Within DFT-PBEsol, Ag3AuCu2Sn2 (space group Amm2) is found to have a longest distance from Cu to its first shell of neighbours of 3.281 Å.
rhombohedral ordered CoGe0.25Si0.75 (space group R3) ((10-10) biaxial strain, ε∥ = -3%, ε⊥ = 0) was studied in PET-MAD-S 1.6 (machine-learned potential), where its energy relative to the unstrained cell equals 31.66 meV/atom and its mean in-plane stress, positive in tension equals -17.14 GPa.
Within PBE+U, orthorhombic Cr2Co3O8 (space group Cmce) is found to have a volume of 11.0 Å³/atom.
orthorhombic TiMoAl2 (space group Pmmm) was studied in DFT-PBE, where its calculated band gap equals 0.00 eV.
Within DFT-PBEsol, orthorhombic Ti2GeO6 (space group C222) (remark: doubtful) is found to have an electron effective mass of 1.59 m_e.
Ru2PtNi (space group P4mm) was studied in DFT-r2SCAN, where its density of states within about 0.2 eV of the Fermi level equals 1.172 states/eV per atom and its mean Fermi velocity equals 3.929 10⁵ m/s.
trigonal AgPd (space group P3m1) was studied in AM05, where its volume equals 15.5 Å³/atom.
rhombohedral CoPd (space group R-3m) (ε_[0001] = +1%, uniaxial) was studied in DFT-PBEsol, where its lattice constant a equals 2.631 Å, its lattice constant c equals 12.81 Å, its density equals 10.72 g/cm³, its mean distance to the nearest neighbour equals 2.620 Å, its shortest distance from Pd to its first shell of neighbours equals 2.620 Å and its longest distance from Pd to its first shell of neighbours equals 2.631 Å.
Within DFT-r2SCAN, tetragonal AuLi2AsO4 (space group P-42m) (remark: doubtful) is found to have a hole mass (harmonic mean over directions) of 3.572 m_e.
Within PET-OMAD-S+D3(BJ) (machine-learned potential), monoclinic ordered Sn0.5Ge0.5SSe (space group Pm) (ε_[001] = +1.6%, uniaxial) is found to have a volume of 20.8 Å³/atom.
Within DFT-PBEsol, tetragonal PbSn4S5 (space group I4/mmm) is found to have a lowest optical phonon at the zone centre (negative if imaginary) of 27.52 cm⁻¹.
Within DFT-PBEsol, trigonal B2NP (space group P3m1) (ε_[1-100] = +1%, uniaxial) is found to have a lattice constant a of 2.896 Å, a lattice constant c of 4.849 Å, a density of 3.159 g/cm³, a mean distance to the nearest neighbour of 1.689 Å, a shortest distance from P to its first shell of neighbours of 1.847 Å and a longest distance from P to its first shell of neighbours of 1.973 Å.